| compound | space group | theory | result |
|---|---|---|---|
| Th3MnSb3N3 | P4/nmm, tetragonal | r²SCAN | maximum local magnetic moment 4.07 μ_B; μ0M 0.00 T; abs(P(EF)) 0.0 %; energy of the lowest non-ferromagnetic order relative to the ferromagnetic state -307 meV per magnetic atom |
| Co2Fe6C | I4/mmm, tetragonal | r²SCAN | maximum local magnetic moment 2.70 μ_B; μ0M 2.26 T; abs(P(EF)) 13 %; energy of the lowest non-ferromagnetic order relative to the ferromagnetic state 158 meV per magnetic atom |
| Ba3Ca2Cl9 | I-4m2 | r2SCAN+rVV10 | maximum local magnetic moment 0.08 μ_B; μ0M 0.03 T; abs(P(EF)) 16 %; energy of the lowest non-ferromagnetic order relative to the ferromagnetic state 54.8 meV per magnetic atom |
| IrCs2Br6 | Fm-3m, cubic | r2SCAN+rVV10 | maximum local magnetic moment 0.53 μ_B; μ0M 0.04 T; abs(P(EF)) 100 %; energy of the lowest non-ferromagnetic order relative to the ferromagnetic state 18 meV per magnetic atom |
| Sr5BiNi2O10 | I4/mmm | r²SCAN | maximum local magnetic moment 0.66 μ_B; μ0M 0.05 T; abs(P(EF)) 100 %; energy of the lowest non-ferromagnetic order relative to the ferromagnetic state 4 meV per magnetic atom |
| FeCs2O3 | C2/c, monoclinic | r2SCAN+U | maximum local magnetic moment 3.16 μ_B; μ0M 0.00 T; energy of the lowest non-ferromagnetic order relative to the ferromagnetic state -57 meV per magnetic atom |
| GaFe2 | I4/mcm, tetragonal | GGA-PBE | maximum local magnetic moment 2.42 μ_B; μ0M 1.40 T; abs(P(EF)) 46 %; energy of the lowest non-ferromagnetic order relative to the ferromagnetic state 80 meV per magnetic atom |
| In8CoCe2 | P4/mmm, tetragonal | r²SCAN | maximum local magnetic moment 1.07 μ_B; μ0M 0.00 T; abs(P(EF)) 0.0 % |